crystal, space group, case, expt., method, remark, result
Hf2CSn, R3m, "(11-20) surface, 8.2 Å film", -, GGA-PBEsol, -, calculated band gap 0.00 eV
Sr2GdO4, Pbam, "(100) surface, 9.2 Å film", -, HSE, "doubtful: the cells may be in different spin or electronic states, so their differences needn't come from the stated change", calculated band gap 0.46 eV
MgBeSi2P4, No. 82, "Cd replacing Mg (Cd_Mg), 1/4 substitution", -, r²SCAN, -, lattice constant a 5.370 Å; lattice constant c 10.41 Å; mean distance from the doped site to its 4 nearest neighbours 2.497 Å; change in volume per atom 0.218 %
Cd4TeSe3, No. 215, -, -, SevenNet-0 (machine-learned potential), -, highest zone-centre vibration of the computed cell 160.3 cm⁻¹; energy of mixing from CdSe and CdTe in the F-43m structure 7.321 meV/atom
La2VAsO8, No. 119, -, -, HSE06+BSE, doubtful, binding energy of the lowest direct exciton 1.647 eV; energy of the lowest bright exciton 4.019 eV
In3GaAl3As7, Imm2, "neutral As vacancy (site 3 of 7), 28-atom cell", -, LDA, -, calculated gap between filled and empty levels 0.000 eV
InSiTe3, No. 162, "Ga replacing Te (Ga_Te), 1/18 substitution", -, LDA, doubtful: it includes the strain energy of another functional's geometry, substitution energy 1.43 eV
InGaSSe, No. 10, -, -, GGA-PBEsol, -, bulk modulus 27 GPa
Cu4Si2Te3Se3, No. 1, -, -, OFR2, doubtful: it includes the strain energy of another functional's geometry, energy of formation -0.17 eV per atom
GaAl4Sb5, No. 119, -, "Al0.8Ga0.2Sb (alloy, F-43m): band gap 1.49 eV (300 K, cast ingot, p-type 8.6e17 to 2.8e18 cm-3, optical)", HSE, -, calculated band gap 1.52 eV
Ca2SnO4, No. 55, -, band gap 5.05 eV, HSE, -, calculated widest gap near the Fermi level 4.498 eV; calculated gap between filled and empty levels 4.498 eV
RhCo3Ni2Al6, No. 69, "Ag replacing Ni (Ag_Ni), 1/4 substitution", -, GGA-PBEsol, -, density of states within about 0.4 eV of the Fermi level 0.539 states/eV per atom; spin polarisation near the Fermi level -4.05 %; net spin moment of the cell 1.832 μB; largest spin moment on one atom 0.414 μB